{"compound": "wurtzite GaN", "space_group": "P63mc", "system": "Mn on Ga's site next to Si on Ga's site, charge 0, spin 5/2, about Cs symmetry", "method": "PBEsol on HSE06 geometries", "sum of Ga atomic spin populations [electrons]": 0.16, "sum of Mn atomic spin populations [electrons]": 4.36, "sum of N atomic spin populations [electrons]": 0.47, "sum of Si atomic spin populations [electrons]": 0.01}